Computed values

formula & symmetry & functional & incompressibility [GPa] \\
\hline
Si$_{11}$Sn$_3$ & I-4m2 & PBEsol & 78 \\
GaKSi & P6$_3$/mmc & PBEsol & 36 \\